DFT results

- α-Al2O3 (#167), Cu–Ca complex (Cu_{i}–Ca_{Al}), charge +2, spin 1, about C1 symmetry, nucleus: Cu with 6 O at 1.87 to 1.92 Å and 1 Al at 2.27 Å, part of the defect and with the most spin: HSE06 (remark: transition-metal guests' couplings missed their lab check; the orbital term is left out, and may be large) dipolar ⁶³Cu hyperfine coupling A_dip (A∥ = A_iso + 2A_dip) -9.16 MHz